Within PBE0-D3(BJ)/SMD//B3LYP-D4, the aqueous MoO2(OH)-OMoO2OH + HF2⁻ reaction (Mo–O cleavage, MoO3 cluster model) (6 additional explicit waters, etchant concentration 1 mol/L, via initial coordination of the entering group to the metal) (remark: this method missed its lab check; the metal has fewer neighbors than in many solids, so may react far more easily than its film; the metal may hold too few waters; ωB97M-V's barriers on metals are below measured ones; forms with a further bridge, which can be much lower, were left out) is found to have a ΔG‡ at 25 °C (maximum rise in G from the reactants or any prior minimum) of 30.6 kJ/mol and a log10 k (Eyring, per bond, k in s⁻¹, 25 °C, 1 M etchant) of 7.4. Within PBEsol on HSE06 geometries, Hf replacing Y adjacent to Al replacing Y in cubic Y2O3 (Ia-3) (charge 0, spin 1/2, on the Y site with 6 O at a mean 2.28 Å and the Y site with 6 O at a mean 2.28 Å, about C1 symmetry, nucleus: Al with 4 O at 1.81 to 1.88 Å, part of the defect, 3.37 Å from the atom with the most spin) is found to have an e²qQ/h of ²⁷Al of 13.6 MHz and a spin density integrated over the atom's Voronoi cell of 0.005 electrons. polar Pca2₁ ZrO2 containing Gd on 12.5% of cation sites together with compensating O-site vacancies on 3.12% of O sites ((001) film, in-plane biaxial strain +2%, a single quasi-random Zr28Gd4O62 configuration) was studied in r2SCAN+rVV10 (remark: a more distorted form of the stress-free polar phase is lower), where its mean Born effective charge on Gd atoms equals 4.03 e, its mean Born effective charge on Zr atoms equals 5.29 e and its mean Born effective charge on O atoms equals -2.65 e. Within r2SCAN molecular dynamics, the recoil ejection of GaCl from the surface of initially clean a-InGaZnO4 carrying 6.0 HCl per square nanometre (kick along the outward normal to the group GaCl as a whole with ligands that it shared with its neighbours, which has 4 Ga-O and 1 Cl-Zn bonds to the surface and whose Ga lies 3.52 Å below the highest atom, 1.16 nm² cell at 0 K, one trajectory after a recoil of 14.28 eV, the departing fragment being the kicked atoms with any ligands that hung on them, less any that have broken away) (remark: may be off, as the trajectory didn't conserve energy well; a learned potential made the glass) is found to have a local magnetic moment of the ejected fragment (atomic spheres) at 10.3 fs of 0.00 Bohr magnetons, a local magnetic moment of the ejected fragment (atomic spheres) at 20.8 fs of 0.00 Bohr magnetons, a local magnetic moment of the ejected fragment (atomic spheres) at 32.8 fs of 0.00 Bohr magnetons, a local magnetic moment of the ejected fragment (atomic spheres) at 47.8 fs of 0.00 Bohr magnetons, a local magnetic moment of the ejected fragment (atomic spheres) at 64.3 fs of 0.00 Bohr magnetons and a local magnetic moment of the ejected fragment (atomic spheres) at 83.8 fs of 0.00 Bohr magnetons. the first transition state in the aqueous cleavage of the Si-N bond of Si(NH2)2(OH)-NHSiH3 (a cluster model of silicon nitride) by F⁻ (2 further explicit waters, etchant at 1 mol/L, associative path; at this point: Si-F forms) was studied in ωB97M-V/SMD//B3LYP-D4, where its Wiberg bond index of the Si–N bond to the leaving group equals 0.74, its net atomic charge of the silicon centre from intrinsic atomic orbitals equals 1.77 e, its IAO charge q(N) of the leaving atom equals -1.19 e and its Wiberg bond index (WBI) for the incipient Si–F bond equals 0.21. Within PBEsol on HSE06 geometries, F on O's site next to W on Hf's site in HfZrO4 (Pc) (polar orthorhombic phase, Hf and Zr in alternate (001) planes, charge -1, spin 1, on the O site with 2 Hf and 1 Zr at a mean 2.11 Å, about C1 symmetry, nucleus: O with 2 Zr at 1.99 to 2.10 Å and 1 W at 2.06 Å, 2.06 Å from the atom with the most spin) is found to have a ¹⁷O isotropic hyperfine coupling constant of -0.58 MHz, an axial component of the ¹⁷O hyperfine tensor, (A∥ − A_iso)/2 of -3.37 MHz and a spin density integrated over the atom's Voronoi cell of 0.102 electrons. Within RPBE, a lone Sb adatom on the bare (001) facet of tetragonal W2N (isotypic with β-Mo2N) (remark: not checked against measurements; the surface is metastable, as it has a lower form) is found to have an adsorption energy referenced to the isolated gas-phase atom (negative if bound) of -4.188 eV. Gd replacing Nb in trigonal LiNbO3 was studied in r2SCAN with HSE06 band edges, where its zero-phonon line for electron capture in charge state +2 equals 3.42 eV. the breakup of surface-bound Mo(C6H6)(CO)3 into adsorbed Mo(CO)3 and C6H6 fragments on the (110) face of molybdenum already carrying 9.1 CO per square nanometer (surface cell area 1.75 nm²) was studied in harmonic transition-state theory on optB88-vdW//rev-vdW-DF2 (remark: the same calculation in rev-vdW-DF2 missed its lab check on clean surfaces' barriers; only an estimate, as no saddle converged; may be too fast, as any rise to the separated fragments isn't counted), where its log10 of the forward rate coefficient in s⁻¹ at 200 °C equals -46.5, its log10 of the forward rate coefficient in s⁻¹ at 300 °C equals -36.1, its log10 of the forward rate coefficient in s⁻¹ at 400 °C equals -28.8 and its log10(sr) at 300 °C, with sr the reactive sticking coefficient without blocking by the layer equals -16.7. Within HSE06 ΔSCF on r2SCAN geometries, Zr replacing Sc adjacent to Mg replacing Sc in bixbyite Sc2O3 (charge 0, on the Sc site with 6 O at 2.12 Å and the Sc site with 6 O at 2.08 to 2.16 Å, atom: Zr with 6 O at 2.05 to 2.15 Å, part of the defect) (remark: such values missed their lab check, which had only other elements) is found to have a Zr 3d core-level binding energy shift relative to substitutional Zr on the Sc site in charge state +1 of -0.34 eV. Within DFT (r2SCAN), interstitial Rh in amorphous Ta3N5 (ground-state site in each structural model, averaged over models) (remark: not checked against measurements; a learned potential made the glass) is found to have a (+/3+) charge transition level above the VBM of 0.96 eV. single-layer SnS-type SnGeS2 with upper Ge/S and lower Sn/S atoms (in a form with the cell's two metals shifted opposite ways, on the polar form's lattice) was studied in r2SCAN+rVV10 (remark: not checked against measurements), where its energy difference ΔE relative to the polar phase equals 157.40 meV per 4-atom cell.